Simulation summary

rev-vdW-DF2 gives PtSeTe (P3m1) an a of 3.939 Å and a c-axis length of 5.058 Å.
PBE+D3(BJ) gives AgSbBr4 (P2/m) an a of 6.242 Å, a lattice parameter b of 4.060 Å, a c-axis length of 7.128 Å, a ρ_calc of 5.053 g/cm³, an average distance from each atom to its closest neighbor of 2.825 Å and a β (conventional cell) of 91.94 deg.
DFT-PBEsol predicts that RhCuAl4 (I422) has an a of 5.990 Å, a c-axis length of 5.007 Å, a ρ_calc of 5.073 g/cm³, an average distance from each atom to its closest neighbor of 2.544 Å and a mean nearest-neighbour (NN) distance of rhodium for a coordination number of 10 of 2.552 Å.
DFT-PBEsol gives Al2CSZr4 (P-3m1) an a of 3.337 Å and a c-axis length of 14.89 Å.
DFT (r2SCAN) predicts that Ag substituting for Re in Re2C (P63/mmc) (6.25% Ag) has an a of 2.858 Å, a c-axis length of 9.908 Å, a doped-site bond distance d_avg, averaged over the 3 nearest neighbours of 2.310 Å and an atomic volume change ΔΩ/Ω0 of 1.044 %.
DFT (r2SCAN) predicts that the Al_Sn defect (site 2 of 3) in ordered Sn0.75Ge0.25O2 (Pmmm) (sublattice concentration 1/6) has an a of 3.080 Å, a lattice parameter b of 6.519 Å, a c-axis length of 6.663 Å, a doped-site bond distance d_avg, averaged over the 6 nearest neighbours of 1.953 Å and an atomic volume change ΔΩ/Ω0 of -2.828 %.
DFT (LDA) predicts that Co3GeSi2Ti3 (P-62m) has an a of 5.917 Å and a c-axis length of 3.704 Å.
DFT-PBE predicts that a two-dimensional crystal of ordered InAlSe1.5Te1.5 has an a of 3.981 Å, a lattice parameter b of 7.103 Å and a thickness excluding van der Waals radii of 7.077 Å.
DFT-PBE predicts that CoRuTaTi (P4mm) has an a of 3.080 Å, a c-axis length of 6.178 Å, a ρ_calc of 11.02 g/cm³, an average distance from each atom to its closest neighbor of 2.645 Å and a minimum nearest-neighbour distance of 2.618 Å.
DFT (r2SCAN) gives CGeSi2 (R3m) an a of 3.455 Å and a c-axis length of 17.65 Å.
DFT-PBEsol gives Ru2Si (Pnma) an a of 5.232 Å, a lattice parameter b of 3.992 Å and a c-axis length of 7.380 Å.
r2SCAN+D3(BJ) gives ordered GaTe0.75Se0.25 (P3m1) an a of 3.997 Å and a c-axis length of 16.80 Å.